Within PBEsol, LiPt3Cd2 (P4/mmm, #123) is found to have a magnetization M of 0.00 Bohr magnetons per atom. Within r2SCAN+D4, AuICl2 (R3m, #160) is found to have a cell volume per atom of 31.5 A^3/atom. CsNb2O5(OH) (Cc, #9) was studied in r2SCAN, where its cell volume per atom equals 15.0 A^3/atom. Within r2SCAN+D4 with independent particles and HSE06's gap, thorium nitride chloride (P4/nmm, #129) is found to have a Vd of 26.9. Within r2SCAN, from the optical spectrum, Nb2BeB2 (Cmcm) is found to have a plasma frequency ωp of the free electrons of 3.62 eV. aluminium tantalate (C2/m, #12) was studied in HSE06, where its theoretical band gap equals 5.78 eV. NaSbTe2 (R-3m, #166) was studied in r2SCAN (remark: without LO-TO splitting), where its highest optical phonon frequency at Γ equals 165 cm^-1. CuScTe2 (P3m1, #156) was studied in HSE06+D3, where its cell volume per atom equals 24.7 A^3/atom.